Computed values

Within PBEsol, a slab cut parallel to the (0001) plane of Ni6Sc2Si (thickness: approx. 11 Å, indexing: ordered cell, substitution: Pt for outermost Ni) is found to have a work function of 4.8 eV.
the InSc2Se (11-20) surface (R-3m) (film thickness 7.3 Å) was studied in r2SCAN, where its density of states within about 0.2 eV of the Fermi level equals 0.816 states/eV per atom.
The (100) surface of MnNi3 (I4/mmm) (5.2 Å film) was studied in r2SCAN (remark: not the ground state), where its magnetic moment equals 1.5 μB per atom.
Within PBEsol, PtZr2Si2 (C2/m) (remark: doubtful: it relaxed to a cell whose proportions differ from the given one's by over 8%) is found to have a density of states within about 0.4 eV of the Fermi level of 0.545 states/eV per atom.
A neutral La-on-Au antisite in LaAuGa2 (R-3m) (32-atom cell, from the pure elements) was studied in HSE06 (remark: doubtful: it includes the strain energy of another functional's geometry), where its formation energy equals 1.8 eV.
A neutral Sn vacancy (site 3 of 3) in Sn3Ge7 (Imm2) (30-atom cell) was studied in r2SCAN, where its density of states within about 0.4 eV of the Fermi level equals 0.242 states/eV per atom.
Within HSE06, the CaRbSb (100) surface (P4/nmm) (film thickness 8.0 Å) is found to have a theoretical band gap of 1.3 eV.
InSbSe (Pm) was studied in HSE06+D3, where its lattice constant a equals 6.846 Å, its lattice constant b equals 4.067 Å, its lattice constant c equals 7.692 Å, its density equals 5.136 g/cm³, its mean distance to the nearest neighbour equals 2.697 Å and its β of the conventional cell equals 107.7 °.
The point defect V_Ga^{0} in Ga2BaB2O7 (Cmcm) (periodic cell with 24 atoms) was studied in LDA, where its theoretical widest gap near the Fermi level equals 3.457 eV and its theoretical gap between filled and empty levels equals 0.000 eV.
The point defect Pb_Si in Pt5Ba2Si (I4mm) (1 of 4 replaced) was studied in r²SCAN+rVV10, where its substitution energy equals 1.9 eV.
Within r2SCAN, Sn substituting for Pt in HfPtSi (Pnma) (1 in 8) is found to have a theoretical gap between filled and empty levels of 0.000 eV.
Within r2SCAN, Zr2Ti2CrN5 (I4mm) (remark: not the ground state) is found to have a formation energy of -1.7 eV per atom.
Within v2-sregTM, the Mn4Cr3 (101) surface (I4/mmm) (film thickness 8.2 Å) is found to have a work function of 4.3 eV.
The point defect Te_Pb^{0} (next to 3 Se and 3 Te) in Pb4SSeTe2 (R-3m) (supercell size: 32 atoms, reference: pure elements) was studied in optB88-vdW (remark: doubtful: it includes the strain energy of another functional's geometry), where its formation energy equals 2.2 eV.
BiPt12Mg3 (P4/mmm) was studied in PBEsol, where its density of states within about 0.4 eV of the Fermi level equals 0.661 states/eV per atom.
Within PBEsol, the CdKSbCl6 (11-20) surface (P312) (film thickness 13.7 Å) is found to have an electron affinity of 3.4 eV.
The point defect Pb_Ga in Ga4Y3La (P4/mmm) (1 of 16 replaced) was studied in HSE06, where its density of states within about 0.4 eV of the Fermi level equals 0.385 states/eV per atom.
Within r2SCAN, the (100) surface of Ta3V2C5 (C2/m) (13.3 Å film) is found to have a surface energy of 3.3 J/m².
Within PBEsol, the point defect V_Zn^{0} in ZnSr2O3 (Immm) (periodic cell with 30 atoms) is found to have a net spin moment of the cell of 1.954 μB and a largest spin moment on one atom of 0.167 μB.
Within r2SCAN, the In2Zn2Mg2Sr (11-20) surface (R-3m) (film thickness 6.9 Å) (remark: doubtful) is found to have a density of states within about 0.2 eV of the Fermi level of 0.372 states/eV per atom.
Within PBEsol, the CdZn2O3 (110) surface (Cmc2_1) (film thickness 10.1 Å) is found to have an electron affinity of 5.1 eV.
Within r2SCAN, Ga2Al6B8CN15 (P1) is found to have a largest spin moment on one atom of 0.340 μB.
Ag3Ca2BaO6 (C2/m) was studied in SevenNet-l3i5 (machine-learned potential), where its formation energy equals -1.4 eV per atom.
BaScAsO5 (C2/c) was studied in PBEsol, where its theoretical widest gap near the Fermi level equals 2.908 eV and its theoretical gap between filled and empty levels equals 2.908 eV.